* theta-Al$_{2}$O$_{3}$, Mg incorporated on the Al sublattice neighboring an O monovacancy (Mg$_\text{Al}$–V$_\text{O}$), in its lowest form at each charge: r²SCAN (remark: not checked against measurements) relaxation volume (charge -1, Fermi level at the valence band top) 2.6 Å³, relaxation volume (charge -1, Fermi level at the conduction band bottom) -4.6 Å³, slope of the formation energy with tensile biaxial strain in the (001) plane (charge -1, Fermi level at the valence band top) -30 meV/%, slope of the formation energy with tensile strain under uniaxial stress along [100] (charge -1, Fermi level at the valence band top) -25 meV/%
* the gas-phase ligand exchange Ru(MeCp)2 + AlCl3 → Ru(MeCp)Cl + Al(MeCp)Cl2: transition-state theory with Eckart tunneling on PW6B95-D3(BJ)//ωB97X-D3(BJ) (remark: not checked against measurements; in ωB97M-V at 300 °C it's limited by the products' separation, so only an upper bound) log10 of the rate constant in cm³ molecule⁻¹ s⁻¹ (100 °C, high-pressure limit) -39.4, log10 of the rate constant in cm³ molecule⁻¹ s⁻¹ (200 °C, high-pressure limit) -32.7, log10 of the rate constant in cm³ molecule⁻¹ s⁻¹ (300 °C, high-pressure limit) -28.2, log10 of the rate constant in cm³ molecule⁻¹ s⁻¹ (400 °C, high-pressure limit) -25.2
* In-Ga-Zn oxide (amorphous, 3:1:1 metal atomic ratio), O atom (bonded to 3 In and 1 Ga at 1.89 to 2.29 Å), defect-free, quenched sample 6: r²SCAN with semicore states (remark: such values missed their lab check; a learned potential made the glass; the sign means little, as η is near 1) quadrupole coupling C_Q of ¹⁷O -2.28 MHz
* the reaction SiH2Cl2* → SiH2Cl* + Cl* on Si-terminated NbSi2(10-12) precovered with 6.5 Br per nm², 1.53 nm² cell: rev-vdW-DF2 (remark: this method missed its lab check on clean surfaces' barriers; the surface itself rearranges; the layer rearranges into a higher form than its reference, and a lower one may exist; only an estimate, as no saddle converged; it binds differently on the clean surface) energy of the transition state less that on the clean surface, both relative to the gas 1.53 eV
* In-Ga-Zn oxide (amorphous, 5:1:6 metal atomic ratio), In atom (with a share of the trapped electrons; neighbours O at 2.10, 2.14 and 2.30 Å; nearest metal Zn at 2.93 Å; 1.77 Å from the defect) at an O vacancy (charge 0; the missing O was bonded to 1 In and 3 Zn; nearest metals In at 1.8 Å, Zn at 1.9 Å, Zn at 2.1 Å, Zn at 2.7 Å and Zn at 3.7 Å): r²SCAN ΔSCF (remark: not checked against measurements; a learned potential made the glass) core-level In 3d binding-energy shift (relative to its element's mean in the defect-free film) -0.07 eV
* amorphous form of Ga$_{2}$O$_{3}$, Ga atom (neighbours O at 1.86, 1.87 and 1.88 Å; H at 1.62 Å; nearest metal Ga at 3.03 Å; 1.62 Å from the defect) at an O vacancy holding two H (charge +2; as one H on metal and a hydroxyl; the missing O was bonded to 3 Ga; nearest metals Ga at 1.7 Å, Ga at 2.1 Å, Ga at 2.9 Å, Ga at 3.3 Å and Ga at 3.4 Å): LAK on r²SCAN geometries (remark: such values missed their lab check; a learned potential made the glass) quadrupole coupling C_Q of ⁷¹Ga 10.7 MHz, field-gradient asymmetry η 0.81
* bare m-ZrO$_{2}$($\bar{1}$11) surface, ordered monolayer of the sulfonic acid C10H5F17O3S (R-SO3H → RSO3* + H*, R = 1H,1H,2H,2H-perfluorodecyl, H* on a surface anion), 2.25 molecules per nm², 1 per cell: BEEF-vdW on rev-vdW-DF2 geometries (remark: this kind of calculation missed its lab check; such changes were mostly too negative) change in work function on coating (the step in the vacuum level, with no band bending) 0.01 eV
* reaction MoO2(acac)2* → MoO2(CH3C(O)CHC(CH2)O)(acac)* + H* on Mo(321) precovered with 5.4 CH3 per nm², 1.67 nm² cell, acac: acetylacetonate: harmonic transition-state theory on r²SCAN+rVV10//rev-vdW-DF2 (remark: the same calculation in rev-vdW-DF2 missed its lab check on clean surfaces' barriers; a stray imaginary mode, so a lower structure may lie near; the layer rearranges into a higher form than its reference, and a lower one may exist; the search may have missed a lower arrangement of the layer; may be too fast, as any rise to the separated fragments isn't counted) log10 of the reaction probability per collision from the gas (300 °C, if the layer doesn't block it) 0.0
* amorphous In-Ga-O with In:Ga = 2:1, O atom (bonded to 3 In and 1 Ga; 3.64 Å from the defect) at an O vacancy holding two H (charge +2; as one H on metal and a hydroxyl; the missing O was bonded to 2 In and 2 Ga; nearest metals Ga at 1.9 Å, In at 2.2 Å, In at 2.3 Å, Ga at 3.3 Å and Ga at 3.5 Å): r²SCAN (remark: such values missed their lab check; a learned potential made the glass) quadrupole coupling C_Q of ¹⁷O 1.44 MHz, field-gradient asymmetry η 0.57
* gaseous Mo(CH3S)Cl3: ωB97X-D3(BJ) dipole moment 2.83 D
* reaction Hf(N(CH3)2)3(Cp)* → Hf(cyclo[CCHCHCHCH])(N(CH3)2)3* + H* on Hf/N-terminated HfN(100): harmonic transition-state theory on RPBE//rev-vdW-DF2 (remark: the reactant is unbound in this method, so this means little) log10 of the forward rate constant in s⁻¹ (200 °C) 8.7, log10 of the forward rate constant in s⁻¹ (300 °C) 9.5, log10 of the forward rate constant in s⁻¹ (400 °C) 10.1
* Os-Al compound OsAl [#221], Ga incorporated on the Al sublattice (Ga$_\text{Al}$): r²SCAN (remark: not checked against measurements) solution energy (against bulk Ga and bulk Al) 0.99 eV